First-principles data

| Formula | System | Method | Remark | Unrelaxed trap level (-1 → -2, initial-state geometry) above the valence band top of amorphous HfO2 [eV] | Reorganization energy in the final charge state, q = -1 → -2 [eV] | Unrelaxed trap level (-2 → -1, initial-state geometry) above the valence band top of amorphous HfO2 [eV] | Reorganization energy in the final charge state, q = -2 → -1 [eV] | Mass-weighted structural difference between the equilibrium geometries in charge states -1 and -2 [amu^½ Å] |
|---|---|---|---|---|---|---|---|---|
| W on Hf's site near the interface of amorphous HfO2 on amorphous SiO2 | 0.3 Å into the amorphous HfO2 from interface 2, at a site bonded to 7 O | HSE06 | one site in one model; includes a wider rearrangement of the stack; not converged with the cell's size; this method missed its lab check; includes rebonding | 5.72 | 1.51 | 1.68 | 2.53 | 22.8 |